Calculated properties

When AlCuNi [Imm2] is calculated with PET-OMat-S (machine-learned potential), the bulk modulus is 148 GPa.
We ran rSCAN on a 2D form of GePbSe$_2$ and found that its calculated band gap is 1.29 eV.